DFT results

Q: What does r2SCAN+rVV10 give for a free-standing (100)-oriented anatase TiO2 film (I41/amd, 8 cation layers thick) (2×1 cell of area 72 Å², 4 O on each side replaced one-for-one with NH) (remark: not checked against measurements; these methods wrongly put other TiO2 phases below rutile)?
A: The energy relative to the bulk rutile (P42/mnm) phase and free NH3 and H2O at 0 K is 498.9 meV per cation and the energy of the crystal that it was cut from relative to the bulk rutile (P42/mnm) phase is -4.3 meV per cation.